Computed values

r2SCAN predicts that Cd2Zr2Zn (I4/mmm) has a theoretical E_gap of 0.00 eV.
HSE06 gives Ti2Pt2NiCuAl2 (P-4m2) (-3% uniaxial strain along [001]) an atomic volume of 14.0 Å³/atom.
PET-MAD-S 1.6 (machine-learned potential) predicts that tetragonal HfGe₂N₄ (I-42d) (remark: doubtful: the cell and its end members may not have kept one structure) has a mixing energy relative to Hf₃N₄ and Ge₃N₄ in the I-43d structure of 57.04 meV atom⁻¹.
HSE12s gives monoclinic Fe₂As₂O₇ (C2/m) (remark: doubtful: it relaxed to a cell whose proportions differ from the given one's by over 8%) a theoretical E_gap of 2.89 eV.